Bis(tert-butylimido)bis(dimethylamido)molybdenum adsorbed on a full inhibitor layer of pyridine (bound by pyridine → C5H4N* + ½ H2; 4.7 per nm²), less one molecule per cell, on bare (110) face of tungsten (slab cell with a surface area of 1.48 nm²) was studied in r2SCAN+rVV10 (remark: not checked against measurements), where its molecular ΔE_ads (negative for binding) equals -1.23 eV.
Within optB86b-vdW, a bilayer of α-In2Se3-type Ga2Se3 (fourfold side up) on α-In2Se3-type Ga2Se3 (fourfold side down) midway between AbBcA BaCcB and AbBcA CbAaC stacking (stacking notation starts at the bottom, capitals mark anions) (remark: not checked against measurements; sensitive to the choice of valence shells) is found to have a total energy minus that of the AbBcA BaCcB-stacked structure of 18.26 meV per unit cell and an interlayer spacing d (between the facing atomic planes) of 3.231 Å.
Within PBE0-D3(BJ)//ωB97X-D3(BJ), the vapor-phase ligand redistribution WF6 + Al(N(CH3)2)3 → W(N(CH3)2)F5 + Al(N(CH3)2)2F (remark: not checked against measurements) is found to have a H(TS) − ΣH(isolated starting reactants) at 298 K for step 2 of 2 on the singlet path of -87.2 kJ/mol.
SiMe2(NMe2)2 adsorbed on α-cristobalite SiO2(101) with 2.4 OSiMe3 and 2.4 OH per nm² (intact molecule, surface coverage 0.61 nm^-2) was studied in HSE06-D3//r2SCAN+rVV10 (remark: not checked against measurements; one of several forms of this termination), where its adsorption energy E_ads (negative = exothermic) equals -0.63 eV.
The reaction H* + H* → H2(g) (recombinative desorption) at two neighbouring atoms of a step's edge (Ge-H and Ge-H) on H-terminated Si(001)-(2×1) with nonrebonded SB steps (lateral cell area of 4.73 nm²) was studied in r2SCAN+rVV10 (remark: a state with two lone dangling bonds may have a lower, spin-polarized form; its electronic state is in doubt), where its zero-point correction to ΔE_rxn, to the separated products equals -0.14 eV.
An ordered monolayer of the amine C10H6F17N (R-NH2 → RNH2*, R = 1H,1H,2H,2H-perfluorodecyl) on unmodified HfO2(001) in the monoclinic phase (coverage 3.79 molecules nm⁻², 1 per surface cell) was studied in BEEF-vdW on rev-vdW-DF2 geometries (remark: this kind of calculation missed its lab check; such changes were mostly too negative), where its change in work function after coating, taken as the vacuum-level step with band bending neglected equals -1.51 eV.
Within r2SCAN-D4//ωB97X-D3(BJ), the gas-phase ion-pair formation e⁻ + AcOMe → CH3OC(O)CH2⁺ (rearranged) + H⁻ + e⁻ (parent molecule: methyl acetate) (remark: not checked against measurements) is found to have a thermochemical reaction threshold ΔE(0 K) of 11.84 eV.
Within r²SCAN, aluminum arsenide (AlAs) (space group No. 216) (fully relaxed (111)[1-10] shear deformation) is found to have a length of the most stretched Al–As bond at 0% shear strain of 2.457 Å, a length of the most stretched Al–As bond at 1.4% shear strain of 2.458 Å, a length of the most stretched Al–As bond at 3.5% shear strain of 2.458 Å, a length of the most stretched Al–As bond at 7% shear strain of 2.462 Å, a length of the most stretched Al–As bond at 10.5% shear strain of 2.467 Å and a length of the most stretched Al–As bond at 14% shear strain of 2.473 Å.
Within TASK, a Si dangling bond (backed by two Si and one Ge, a centre of the Pb family) near the interface of SiO2 on Si0.75Ge0.25(001) strained to Si (0.9 Å into the Si0.75Ge0.25 from interface 1) (remark: one site in one model; the same calculation in HSE06 failed its lab check on Si and SiC) is found to have a 0/-1 CTL relative to the Si0.75Ge0.25 VBM of 0.33 eV.
Within scalar-relativistic ωB97M-V, a single gas-phase pair of neutral H and N atoms (lowest electronic state obtained, classical binary collision, repulsive part of the potential only, energy in the centre-of-mass frame) (remark: not checked against measurements) is found to have a transport cross section at 100 eV of 0.379 Å², a transport cross section at 300 eV of 0.142 Å² and a transport cross section at 1000 eV of 0.0333 Å².
the process HfCl4(C2H4)(g) + e⁻ → HfCl3(C2H4)(g) + Cl⁺(g) + 2e⁻ was studied in r2SCAN-D4//ωB97X-D3(BJ) (remark: not checked against measurements), where its thermochemical reaction threshold ΔE(0 K) equals 17.05 eV.
Within rev-vdW-DF2//r2SCAN+rVV10, the reaction GeH3* + H* → GeH2* + H2(g) (elimination from an adsorbed fragment; the group's H leaves with the other site's H, and its Ge atom bonds to that site) at the two atoms of one dimer (Si-GeH3 and Si-H) on otherwise H-terminated Si(001)-(2×1) (lateral cell area of 2.36 nm²) (remark: not checked against measurements; a lower path may exist; the saddle may be that of another motion) is found to have an activation barrier of 2.44 eV and a reverse barrier from the adsorbed products of 1.32 eV.
Within r2SCAN + transition-state theory with a kT/h prefactor, a threefold-coordinated Si atom with one dangling bond and three Si neighbours, near the interface between HfO2 and Si(001) (0.6 Å into the Si from interface 1, the upper (001) face of Si against HfO2, total charge 0, reaction: Si• + H2O → Si-OH + H) (remark: one path at one site in one model; the released atom ends up bonded, not free; an end point may not be fully relaxed; more than one step, with one saddle converged; not checked against measurements) is found to have an order of magnitude, log10(k/s⁻¹), of the forward rate with zero-point vibrational energy correction at 125 °C of -2.9, an order of magnitude, log10(k/s⁻¹), of the forward rate with zero-point vibrational energy correction at 400 °C of 3.8, a zero-point-corrected log10 of the reverse reaction rate in s⁻¹ at 125 °C of -1.2 and a zero-point-corrected log10 of the reverse reaction rate in s⁻¹ at 400 °C of 4.8.
HCHO(ads) → CH2(ads) + O(ads) on Si-terminated NiSi2(111) was studied in harmonic transition-state theory on RPBE//rev-vdW-DF2, where its decadic logarithm of the forward rate coefficient in s⁻¹ at 200 °C equals 2.9, its decadic logarithm of the forward rate coefficient in s⁻¹ at 300 °C equals 4.8, its decadic logarithm of the forward rate coefficient in s⁻¹ at 400 °C equals 6.1, its log₁₀(k_−1/s⁻¹), reverse step, per site with θ = 1 for each reacting adsorbate, T = 300 °C equals 4.4 and its log10 of the fraction of gas-phase collisions with the surface that lead to reaction at 300 °C equals -5.2.
an O vacancy with added SH near the interface of amorphous Al2O3 on amorphous InGaZnO4 (0.6 Å into the a-Al2O3 from interface 1) was studied in HSE (remark: one site in one model; the passivant doesn't stay bonded at the defect), where its total spin magnetic moment (q = +1) equals 0.00 Bohr magnetons.
Within LC-ωPBE-D3(BJ)/SMD//B3LYP-D4, the aqueous cleavage of the Si-O bond of Si(OSiH3)2(OH)-OSiH3 (a cluster model of SiO2) by water (3 further explicit waters, in pure water, associative path) (remark: this method missed its lab check) is found to have a ΔG_PC relative to isolated reactants (T = 25 °C) of 26.4 kJ/mol.
Within GGA-PBEsol, C on Si's site in WSi2 (space group I4/mmm) (remark: not checked against measurements) is found to have an E_f − E_f,min for C sites, W-rich limit bounded by zero native defect formation energy of 0.00 eV, an E_f − E_f,min for C sites, Si-rich limit bounded by zero native defect formation energy of 1.77 eV and a relative formation energy of C (most stable site = 0) at chemical potentials midway between the two limits of 0.00 eV.
Within r²SCAN, diffusion of O along the (10-13)[1-210] symmetric tilt GB in hcp Ru (remark: this method missed its lab check) is found to have an energy change on segregation from the lowest-energy site in bulk Ru (negative if energetically favourable) of -1.08 eV.
Within r2SCAN+rVV10, a free-standing (101) film of 8 cation layers cut from polar orthorhombic (Pca21) Hf0.5Zr0.5O2 (polar axis c, Hf and Zr in alternate planes, 1×2 cell, with 3 × (F⁻ added on the positive face and O replaced by F on the negative face) per 74 Å² cell) (remark: not checked against measurements) is found to have a distance between cation planes 1 and 2, counting from the positively polarised side of 1.632 Å, a distance between cation planes 2 and 3, counting from the positively polarised side of 1.884 Å, a distance between cation planes 3 and 4, counting from the positively polarised side of 1.744 Å, a distance between cation planes 4 and 5, counting from the positively polarised side of 1.850 Å, a distance between cation planes 5 and 6, counting from the positively polarised side of 1.753 Å and a distance between cation planes 6 and 7, counting from the positively polarised side of 1.891 Å.
a rutile TiO2/SiO2 (001) superlattice (3 and 3 cation planes in turn, stress-free, space group Amm2) was studied in r2SCAN+rVV10 (remark: not checked against measurements), where its Si-site ECoN equals 5.8, its largest Si displacement magnitude u_max from ideal positions equals 0.10 Å and its largest O displacement magnitude u_max from ideal positions equals 0.21 Å.
the gas-phase dissociative ionization e⁻ + Si(SiMe3)Cl3 → Si(SiMe3)Cl2⁺ + Cl + 2 e⁻ was studied in PBE0-D3(BJ)//ωB97X-D3(BJ) (remark: not checked against measurements), where its thermochemical reaction threshold ΔE(0 K) equals 11.31 eV.
the 2-cation-layer CeO2(111) slab (fluorite, Fm-3m) in vacuum (before adsorption) was studied in PBEsol on r2SCAN+rVV10 geometries (remark: not checked against measurements), where its specific surface energy (mean of both faces) equals 0.82 J m-2, its energy relative to the bulk cubic (fluorite, Fm-3m) phase equals 655.5 meV per cation and its unsigned vacuum potential jump ΔV_vac between opposite faces equals 0.00 eV.
Within GGA-PBEsol, Al substituting for Sc at the coincidence interface of Al3Sc(111) with Si-terminated 3C-SiC(111) (1.16 nm² per antisite atom, 4:13 surface unit cells, rotation angle 13.9°, misfit strains of 4.1% and 4.1% taken up by SiC) (remark: the same calculation in r2SCAN missed its lab check; an idealized interface, with no sites tried inside the SiC; the conductor would break within itself first) is found to have a Rice–Wang change in the work of separation per antisite atom on the Al3Sc fracture surface (negative if embrittling) of 0.30 eV.
An O atom (bonded to 2 In and 1 Ga; 3.60 Å from the defect) at an O vacancy (charge +2; the missing O was bonded to 1 In and 2 Ga; nearest metals Ga at 2.3 Å, Ga at 2.3 Å, Ga at 2.6 Å, Ga at 2.8 Å and In at 3.1 Å) in amorphous In-Ga oxide (In:Ga = 1:1) was studied in LAK on r2SCAN geometries (remark: such values missed their lab check; a learned potential made the glass), where its NQCC C_Q for ¹⁷O equals 5.54 MHz.
Within HSE06 on r2SCAN geometries, a Zn atom (bonded to 4 O; 3.30 Å from the defect) at an O vacancy holding one H (charge -1; as H on metal; the missing O was bonded to 2 Ga and 2 Zn; nearest metals Zn at 1.3 Å, Zn at 1.6 Å, Ga at 2.3 Å, In at 2.8 Å and Ga at 3.2 Å) in amorphous InGaZnO4 (cooled at 3 K/ps) (remark: such values missed their lab check; a learned potential made the glass; it may ionize in a larger cell; metals trap two of the electrons, and in HSE06 such forms are almost never as stable as charge +1) is found to have a ⁶⁷Zn NQCC (C_Q) of -14.9 MHz.
Within r2SCAN-D4//PBE0-D3(BJ), the gas-phase reaction SiH3OC(CF3)(CHC(CF3)(O)) → SiH2OC(CF3)(CHC(CF3)(O)) + H is found to have a 298 K enthalpy of reaction of 152.0 kJ/mol.
a single Ni adatom on two layers of pseudomorphic Ni on Co(0001) was studied in transition-state theory on RPBE (remark: not checked against measurements; the added element's arrangement is assumed; only a scale, as the barrier is under 3 kT), where its hopping rate per path in the easiest direction at 100 °C equals 1.8e+11 s⁻¹, its hopping rate per path in the easiest direction at 250 °C equals 3.8e+11 s⁻¹ and its hopping rate per path in the easiest direction at 400 °C equals 5.7e+11 s⁻¹.
Within GGA-PBEsol, wz-AlN with a cation-site Lu concentration of 16.7% ((0001) film, in-plane biaxial strain +2%, a single quasi-random Al40Lu8N48 configuration) (remark: the same calculation in r2SCAN+rVV10 missed its lab check) is found to have an ion-clamped dielectric constant perpendicular to c of 5.08 and a high-frequency dielectric constant parallel to the c axis of 5.31.
An unsupported (010) film with a thickness of 1.84 nm, made of nickel monosilicide (NiSi) (space group No. 62) (11 atomic planes, ordered array of 3.5 O adatoms per nm² on the upper surface, at 300 K, current flow in the [100] direction) was studied in RPBE on rescaled r2SCAN geometries (remark: not checked against measurements), where its ballistic conductance per unit width for a Fermi level shift of -0.2 eV equals 10.1 G₀/nm, its ballistic conductance per unit width for a Fermi level shift of -0.1 eV equals 10.8 G₀/nm, its ballistic conductance per unit width for a Fermi level shift of +0.1 eV equals 12.4 G₀/nm and its ballistic conductance per unit width for a Fermi level shift of +0.2 eV equals 12.5 G₀/nm.
Within ωB97M-V//ωB97X-D3(BJ), the gas-phase dissociation of the weakly bound complex GaH(NH3)⁻ into Ga(NH3) and H⁻ (remark: not checked against measurements; the ion is at best metastable; a dipole-bound anion wouldn't show in this basis) is found to have a ΔE of dissociation at 0 K of 1.96 eV.
Within r²SCAN, a Zn atom (bonded to 4 O; 3.16 Å from the defect) at an O vacancy holding two H (charge 0; as two H on metals; the missing O was bonded to 2 Ga and 1 Zn; nearest metals Ga at 1.9 Å, Ga at 2.0 Å, Zn at 2.2 Å, Ga at 3.1 Å and Ga at 3.2 Å) in amorphous In-Ga-Zn oxide (In:Ga:Zn = 1:3:2) (remark: such values missed their lab check; a learned potential made the glass) is found to have a ⁶⁷Zn NQCC (C_Q) of 24.6 MHz and an asymmetry η_Q of the quadrupole coupling tensor of 0.66.
Within PBE0-D3(BJ)//ωB97X-D3(BJ), the gas-phase dissociative ionization e⁻ + Ru(dmbd)(CO)3 → Ru(dmbd)(CO)2 + CO⁺ + 2 e⁻ (dmbd: 2,3-dimethylbutadiene) (remark: not checked against measurements) is found to have a thermochemical reaction threshold ΔE(0 K) of 15.82 eV.